Computed values

RPBE//rev-vdW-DF2 predicts that the reaction Ru(CH2CHCHCH2)(CO)3(g) + 9/16 chd(g) → Ru(s) + 15/16 C6H6(g) + 13/16 CH2CHCHCH2(g) + 3/2 CO2(g) (chd: 1,3-cyclohexadiene) (remark: this method missed its lab check, putting depositions too far uphill) has an electronic reaction energy of -1.16 eV, a reaction free energy with each gas at 1 bar (200 °C) of -2.12 eV, a reaction free energy with each gas at 1 bar (300 °C) of -2.31 eV and a reaction free energy with each gas at 1 bar (400 °C) of -2.50 eV.
r²SCAN+rVV10 gives the reaction [C2H5O]* + MoCl5 → Cl* + [C2H5O]MoCl4 at a full inhibitor layer of ethanol (bound by EtOH + OH* → C2H5O* + H2O; 4.7 per nm²) on amorphous Ta2O5 with 4.7 OH per nm² (1.27 nm² cell) (remark: not checked against measurements; one patch of a glass that a learned potential made; the slab has a lower form) a reaction energy (from the separated reactants to the separated products) of -0.15 eV.
transition-state theory on HSE06-D3(BJ)//r²SCAN+rVV10 predicts that the reaction As (second layer) + Ge (top layer) → As (top layer) + Ge (second layer) (direct exchange between the top two layers; the two bonded atoms swap places directly, with no adatom or vacancy to help) on clean Ge(001)-2×1 (2.56 nm² cell) (remark: not checked against measurements; its electronic state is in doubt) has a log10 of the rate constant of crossing the barrier in s⁻¹ (300 °C) of 0.8, a log10 of the rate constant of crossing the barrier in s⁻¹ (400 °C) of 2.7 and a log10 of the rate constant of crossing the barrier in s⁻¹ (500 °C) of 4.0.
r²SCAN+rVV10 gives a freestanding (100)-oriented cubic fluorite CeO2 (Fm-3m) film 6 cation layers thick (1 H2O adsorbed on each surface per 29 Å² cell) (remark: not checked against measurements) a spacing between cation layers 1 and 2 (counted from the surface, mean of both faces) of 2.702 Å, a spacing between cation layers 2 and 3 (counted from the surface, mean of both faces) of 2.717 Å and a spacing between cation layers 3 and 4 (counted from the surface, mean of both faces) of 2.714 Å.
DFT (r2SCAN) gives an H atom (neighbours Ga at 2.13 Å (which has 4 O), Ga at 2.17 Å (4 O); nearest O at 1.93 and 2.25 Å) with the most spin in its sphere at interstitial H (charge 0; as H on metal; nearest metals Ga at 2.1 Å, Ga at 2.2 Å, Ga at 2.9 Å, Ga at 2.9 Å and In at 3.1 Å) in non-crystalline In-Ga oxide of metal composition In:Ga = 1:5 (remark: a learned potential made the glass; the structure isn't a minimum in HSE06; this form is never the stable one in HSE06) a net s spin on the atom (in its PAW sphere) of 0.288 electrons.
DFT (r2SCAN) predicts that an In atom (neighbours O at 2.14, 2.17, 2.17, 2.23, 2.30 and 2.35 Å; nearest metal Zn at 3.06 Å; 4.6 Å from the defect) at an O vacancy (charge +1; the missing O was bonded to 1 In and 3 Zn; nearest metals Zn at 1.9 Å, Zn at 1.9 Å, Zn at 2.5 Å, In at 2.6 Å and In at 3.3 Å) in non-crystalline In-Zn oxide of metal composition In:Zn = 1:3 (remark: a learned potential made the glass; it may ionize in a larger cell; this form is never the stable one in HSE06) has a net s spin on the atom (in its PAW sphere) of 0.003 electrons, a net p spin on the atom (in its PAW sphere) of 0.000 electrons and a net d spin on the atom (in its PAW sphere) of 0.000 electrons.
DFT (r2SCAN) gives P on the Sc site at the Σ11 (113)[1-10] symmetric tilt grain boundary in L1_2 Al3Sc (one impurity atom per 1.11 nm²) (remark: not checked against measurements) a Rice-Wang change in the work of separation per solute atom (negative if embrittling) (solute at its most stable site on either fracture surface) of -0.96 eV, a change in the work of separation per area (solute at its most stable site on either fracture surface) of -0.14 J/m² and a free-surface segregation energy from a substitutional site in bulk Al3Sc (negative if bound) (solute at its most stable site on either fracture surface) of -2.50 eV.
ωB97M-V//ωB97X-D3(BJ) predicts that the gas-phase ion-pair formation e⁻ + GaMe2(SH) → GaMe(SH)⁺ + CH3⁻ + e⁻ (remark: not checked against measurements) has a thermochemical threshold energy at 0 K of 9.72 eV.
r²SCAN on HSE06 geometries predicts that a N dopant on an O site next to a Ge dopant on an In site in bixbyite indium sesquioxide (charge +1, spin 1/2, on the In site with 6 O at a mean 2.18 Å, about C1 symmetry, nucleus: In with 5 O at 2.13 to 2.32 Å and 1 N at 2.25 Å, 2.25 Å from the atom with the most spin) (remark: this charge is never the stable one) has a quadrupole coupling eQVzz/h of ¹¹⁵In of 97.4 MHz and a net spin on the atom (in its Voronoi cell) of -0.006 electrons.
transition-state theory on HSE06-D3(BJ)//r²SCAN+rVV10 predicts that the reaction O-H* + Zr(NMe2)4 → O-Zr(NMe2)3* + HNMe2 (Zr(NMe2)4 = tetrakis(dimethylamido)zirconium) at a full inhibitor layer of bis(dimethylamino)dimethylsilane (bound by SiMe2(NMe2)2 + H* → SiC4H12N* + C2H7N; 2.3 per nm²) on hydroxylated (-111) surface of monoclinic ZrO2, with 4.5 bridging OH groups per nm² (surface cell area 1.33 nm², p = 10 Pa) (remark: not checked against measurements; from a constrained structure, not a true saddle; the reference layer relaxed to a lower form; with estimated vibrations) has a log10 of the rate constant of the reaction from the adsorbed state in s⁻¹ (250 °C) of -44.1.
r²SCAN+rVV10 predicts that monoclinic (P21/c) HfO2 with Y on 12.5% of the cation sites and Nb on 12.5% of the cation sites (stress-free, one quasi-random Hf24Y4Nb4O64 cell) (remark: not checked against measurements) has a Hill bulk modulus of 165 GPa and a Hill shear modulus of 94 GPa.
rev-vdW-DF2 with spin-orbit coupling gives a 5-layer stack of WSe2 in AbA BcB AbA BaB CbC stacking (sites lettered from the bottom, anions in capitals) (remark: not checked against measurements) a mean electrostatic potential at layer 2's atoms minus layer 1's (from the bottom) of -40.2 mV, a mean electrostatic potential at layer 3's atoms minus layer 2's (from the bottom) of 49.6 mV, a mean electrostatic potential at layer 4's atoms minus layer 3's (from the bottom) of 1.8 mV and a mean electrostatic potential at layer 5's atoms minus layer 4's (from the bottom) of 41.7 mV.
scalar-relativistic LDA gives an isolated pair of neutral Ru and Au atoms (lowest electronic state found, head-on collision, by centre-of-mass energy) (remark: not checked against measurements) a distance of closest approach (at 1000 eV) of 0.737 Å and a distance of closest approach (at 3000 eV) of 0.541 Å.
DFT (r2SCAN) gives polar orthorhombic (Pca21) HfO2 with La on 12.5% of the cation sites and compensating vacancies on 3.12% of the O sites ((111) film at 0% biaxial strain, one quasi-random Hf28La4O62 cell, single domain, axis 1 the long one and 3 along the polarization as counted from fluorite) (remark: not checked against measurements) an elastic constant C44 of 73 GPa, an elastic constant C55 of 52 GPa and an elastic constant C66 of 84 GPa.
LAK with a full core hole on r²SCAN geometries gives an O atom (of a hydroxyl; neighbours Zn at 2.04 Å (which has 5 O), Ga at 2.17 Å (6 O), In at 2.32 Å (6 O); H at 0.986 Å; 0.99 Å from the defect) at interstitial H (charge +1; as a hydroxyl; nearest metals Zn at 2.2 Å, In at 2.6 Å, Ga at 2.7 Å, In at 2.8 Å and Ga at 2.9 Å) in amorphous form of InGaZnO4 (1 eV smearing, energy calibration from the experimental ZnO peak position) (remark: such values missed their lab check; a learned potential made the glass) an onset of the O K-edge absorption (where the cross-section reaches 0.25 Mb) of 533.72 eV, a centroid of the O K-edge absorption (over 528 to 548 eV) of 539.17 eV, a peak energy of the O K-edge absorption (1st of 2 peaks) of 536.9 eV and a peak energy of the O K-edge absorption (2nd of 2 peaks) of 539.9 eV.
rev-vdW-DF2 predicts that the reaction Ir(acac)* + H* → Ir* + Hacac* on Ir(111) (Hacac: acetylacetone (enol), acac: acetylacetonate) (remark: this method puts whole depositions too far uphill) has a reaction energy (each species adsorbed separately) of 0.63 eV.
r²SCAN+rVV10 gives the reaction Si-CH3 + H2O → Si-OH + CH4 of one molecule with one Si-CH3 bond in Si22C22O33H66 model of organosilicate glass (SiCOH) with a methyl-to-silicon ratio of 1 (at one 1.83 Å bond picked for a low product, with the attacked Si bonded to 3 O and 1 C, and the leaving C to 3 H and 1 Si at angles of 108°, 111° and 113° to the bond, with the molecule beside it, before it reacts) (remark: the glass is a bond-switching model) a distance from the attacked Si to the leaving C of 1.83 Å, a distance from the attacked Si to the molecule's O of 3.82 Å, a distance from the molecule's O to the transferred H of 0.97 Å and a distance from the leaving C to the transferred H of 4.06 Å.
r²SCAN+rVV10//rev-vdW-DF2 predicts that the reaction Ti(N(CH3)2)2(CH3)Cl* + H* → Ti(N(CH3)2)2Cl* + CH4* on Al-terminated γ-TiAl(110) (remark: this method puts whole depositions too far uphill; the slab's lower magnetic state isn't used) has a reaction energy (each species adsorbed separately) of -0.04 eV.
hybrid DFT (HSE06) gives interstitial N in alpha-Al2O3 (R-3c) (charge +2, spin 1/2, about C1 symmetry, nucleus: N with 2 O at 1.33 to 1.37 Å and 1 Al at 1.92 Å, part of the defect and with the most spin) (remark: a lower, rearranged state exists) a principal ¹⁴N hyperfine value (smallest in size) of 7.77 MHz, a principal ¹⁴N hyperfine value (middle in size) of 9.86 MHz, a principal ¹⁴N hyperfine value (largest in size) of 141 MHz and a core-polarization part of the isotropic ¹⁴N hyperfine coupling of -43.4 MHz.
ωB97X-D3(BJ) gives gaseous MnCl(CO) (name: carbonylchloromanganese) a Hirshfeld charge on the Mn atom of 0.41 e, a Hirshfeld charge on the Cl atom of -0.32 e, a Hirshfeld charge on the carbonyl ligand of -0.09 e, a Hirshfeld spin population on the Mn atom of 4.20, a Hirshfeld spin population on the Cl atom of 0.08 and a Hirshfeld spin population on the carbonyl ligand of -0.28.
hybrid DFT (HSE06) gives C on O's site in MgO (Fm-3m) (remark: a further charge may be stable) a lowest stable charge of -2 e.
r²SCAN+rVV10 predicts that the reaction Hacac → acac* + H* (by O-H scission, opening one of the surface's Si-O bonds; Hacac = acetylacetone (enol)) on a-SiO2 (4.1 OH/nm²) (in-plane cell area 1.45 nm²) (remark: this method missed its lab check on barriers; one patch of a glass that a learned potential made; the slab has a lower form) has an activation barrier (from the adsorbed state) of 1.42 eV and a transition-state energy (relative to the separated reactants) of 0.27 eV.
HSE06 on r²SCAN+rVV10 geometries gives lanthanum- and aluminum-doped Pca2_1 Hf0.5Zr0.5O2 with the two dopants on 6.25% and 6.25% of the cation sites respectively and 3.12% of the O sites vacant for charge compensation (fully relaxed, one Hf14Zr14La2Al2O62 SQS, lowest unconstrained polarization switching pathway found for 32 f.u.) (remark: not checked against measurements; the polar phase is strongly distorted; the path passes a structure below both polar states) a switching barrier of 7.2 meV per formula unit.
DFT (r2SCAN) predicts that an O atom (bonded to 2 Ga; to 3 Ga without the defect; 1.70 Å from the defect) at interstitial H (charge -1; as a hydroxyl; nearest metals Zn at 2.3 Å, Zn at 2.4 Å, In at 2.5 Å, Ga at 2.6 Å and Ga at 2.8 Å) in amorphous In-Ga-Zn oxide (In:Ga:Zn = 1:1:2) (remark: not checked against measurements; a learned potential made the glass; it may ionize in a larger cell; metals trap two of the electrons, and in HSE06 such forms are almost never as stable as charge +1; without the cell's charged background, about 0.2 eV higher per unit of positive charge; with the core hole its sign may differ) has an initial-state O 1s binding-energy shift (relative to its element's mean in the defect-free film) of -0.01 eV and an initial-state O 1s binding-energy shift (relative to the same atom without the defect) of -0.66 eV.
PBEsol on rescaled r²SCAN geometries gives I trapped at a vacancy in copper (Cu) (Fm-3m) (I neighboring 12 Cu, incl. vacancy formation, μ_I from I2(g)) (remark: not checked against measurements) a solution energy (without zero-point energy) of 2.49 eV and a solution energy (with zero-point energy from r2SCAN) of 2.51 eV.
HSE06 (relaxed in HSE06) gives interstitial molecular O2 in amorphous In-Ga-Zn-O with In:Ga:Zn of 1:4:1 (void-adjacent site whose q = 0 configuration is triplet O2 with neither O metal-bound) (remark: a learned potential made the glass; not checked against measurements, and a related check on crystals missed; one site in one model) a transition level below conduction band (0/-2) of 0.74 eV, a transition level below conduction band (0/-1) of 0.74 eV and a transition level below conduction band (-1/-2) of 0.74 eV.
harmonic transition-state theory on r²SCAN+rVV10//rev-vdW-DF2 gives the surface step SiI(ads) → I(ads) + Si(ads) on NbSi2(10-12) with Si termination (remark: the same calculation in rev-vdW-DF2 missed its lab check on barriers; a pose with a barely broken bond is lower; the saddle is mainly another motion than the bond's breaking) a log10 of the forward rate constant in s⁻¹ (200 °C) of 6.9, a log10 of the forward rate constant in s⁻¹ (300 °C) of 7.9 and a log10 of the forward rate constant in s⁻¹ (400 °C) of 8.5.
HISS + transition-state theory with r²SCAN prefactors gives interstitial H in amorphous In-Zn oxide (In:Zn = 2:1) (168-atom sample no. 8) (remark: a learned potential made the glass; the activation energy is too high, to judge by measurements; the highest saddle's energy is only estimated; corrected for the glass's own relaxation) an activation energy of the defect's diffusivity (charge +1, 100 to 400 °C) of 1.38 eV and a log10 of the diffusivity's Arrhenius prefactor in cm²/s (charge +1, 100 to 400 °C) of -0.6.
DFT (r2SCAN) predicts that an O atom (neighbours Zn at 1.90 Å (which has 4 O), Zn at 1.93 Å (4 O), In at 2.04 Å (4 O); 2.77 Å from the defect) at an O vacancy holding two H (charge 0; as two H on metals; the missing O was bonded to 3 In; nearest metals In at 2.0 Å, In at 2.3 Å, In at 2.8 Å, Zn at 3.5 Å and Zn at 3.6 Å) in amorphous In-Zn oxide (In:Zn = 1:5) (remark: not checked against measurements; a learned potential made the glass; with the core hole its sign may differ) has an initial-state O 1s binding-energy shift (relative to its element's mean in the defect-free film) of -0.25 eV and an initial-state O 1s binding-energy shift (relative to the same atom without the defect) of 0.32 eV.
vdW-DF2 gives ZrCp(NMe2)3 adsorbed on bare cubic TaN(100), distorted (undissociated, 0.65 molecules/nm²) (remark: the thin slab distorts; the surface is metastable, as it has a lower form) a shortest bond from adsorbate Zr to surface N of 2.14 Å.
ωB97X-D3(BJ) predicts that gaseous TaCl5⁻ (doublet, anion of: tantalum pentachloride) has a Hirshfeld charge on the Ta atom of 0.41 e, a least positive Hirshfeld charge on one Cl atom of -0.34 e, a most positive Hirshfeld charge on one Cl atom of -0.22 e, a Hirshfeld spin population on the Ta atom of 0.78, a lowest Hirshfeld spin population on one Cl atom of 0.00 and a highest Hirshfeld spin population on one Cl atom of 0.07.
scalar-relativistic CCSD(T) predicts that the O–Ti pair (neutral atoms, isolated) (lowest-lying state found, measured from the free-atom dissociation limit) (remark: not checked against measurements) has an interaction energy (0.9 Å apart) of 35.61 eV, an interaction energy (1 Å apart) of 18.48 eV, an interaction energy (1.1 Å apart) of 8.113 eV, an interaction energy (1.2 Å apart) of 1.518 eV, an interaction energy (1.3 Å apart) of -2.627 eV and an interaction energy (1.4 Å apart) of -5.046 eV.